{"formula": "hydroxylated (101) surface of α-cristobalite SiO2, 4.9 OH nm⁻², all single silanols", "case": "reaction O-MoCl3(OH)* + H2O → O-MoCl2(OH)2* + HCl (co-reactant's ligand exchange; following O-H* + MoCl5 → O-MoCl4* + HCl and then O-MoCl4* + H2O → O-MoCl3(OH)* + HCl; the grafted Mo is bonded to one O of the surface), 1.63 nm² cell", "xc": "r2SCAN+rVV10", "remark": "not checked against measurements", "adsorption energy before reaction (negative if bound) [eV]": -1.11, "reaction energy (from the separated reactants to the separated products) [eV]": 0.21, "reaction energy (from the separated reactants to the separated products, at the best site found) [eV]": 0.12, "reaction energy (from the separated reactants to the adsorbed products, before desorption) [eV]": -0.35, "desorption energy of the gaseous product [eV]": 0.56}
{"formula": "the reaction CHCHCCH* → CHCCH* + CH* on Si-terminated hexagonal MoSi2(10-11)", "xc": "harmonic transition-state theory on r2SCAN+rVV10//rev-vdW-DF2", "remark": "the same calculation in rev-vdW-DF2 missed its lab check on barriers", "log10 of the forward rate constant in s⁻¹ (200 °C)": -3.1, "log10 of the forward rate constant in s⁻¹ (300 °C)": -0.2, "log10 of the forward rate constant in s⁻¹ (400 °C)": 1.8, "log10 of the backward rate constant in s⁻¹ (300 °C, per site at unit coverages)": -0.8}
{"formula": "exchange reaction TiBr4(g) + BCl3(g) → TiBr3Cl(g) + BBrCl2(g)", "xc": "ωB97M-V//ωB97X-D3(BJ)", "Eckart tunneling factor at the highest transition state (100 °C)": 1, "Eckart tunneling factor at the highest transition state (200 °C)": 1, "Eckart tunneling factor at the highest transition state (300 °C)": 1, "Eckart tunneling factor at the highest transition state (400 °C)": 1}
{"formula": "Si dangling bond (backed by three O) with added Cl near the interface of SiO2 on Si(110)", "case": "4.3 Å into the amorphous SiO2 from interface 2", "xc": "HISS", "remark": "one site in one model; shallow levels aren't counted; a lower structure may be missing", "stable charge across the gap of Si [e]": 0.00}
{"formula": "cyclo[C(CCH)CHCHCHCHCH](ads) + O(ads) → cyclo[C(CCH)CCHCHCHCH](ads) + OH(ads) on Mo(110)", "xc": "harmonic transition-state theory on rev-vdW-DF2", "remark": "this method missed its lab check on barriers", "log10 of the forward rate constant in s⁻¹ (200 °C, per site at unit coverages)": -4.6, "log10 of the forward rate constant in s⁻¹ (300 °C, per site at unit coverages)": -1.5, "log10 of the forward rate constant in s⁻¹ (400 °C, per site at unit coverages)": 0.6, "log10 of the backward rate constant in s⁻¹ (300 °C, per site at unit coverages)": 9.5}
{"formula": "the gas-phase silylation Zn(C2H5)2 + Si2H6 → Zn(C2H5)(SiH3) + SiH3CH2CH3", "xc": "PW6B95-D3(BJ)//ωB97X-D3(BJ)", "remark": "not checked against measurements", "reaction enthalpy at 298 K [kJ/mol]": -43.7}
{"formula": "a-In-Ga-Zn-O (In:Ga:Zn = 2:1:1) containing an O_i defect", "case": "at a site where it rests at charge 0 as a peroxide ion, with O bonded to Ga at 1.87 Å, In at 2.22 Å, and O bonded to Zn at 2.12 Å, In at 2.13 Å, In at 2.50 Å, Fermi level at the conduction band minimum, against ½O2", "xc": "HSE06", "remark": "a learned potential made the glass; not checked against measurements, and a related check on crystals missed; a single hole may be bound too weakly; one site in one model; includes a lasting rearrangement of the glass", "formation energy (charge -1) [eV]": 0.61}
{"formula": "H atom loss from gaseous SiHCl2 to form SiCl2", "xc": "ωB97M-V//ωB97X-D3(BJ)", "remark": "not checked against measurements", "bond dissociation energy at 0 K [eV]": 1.84}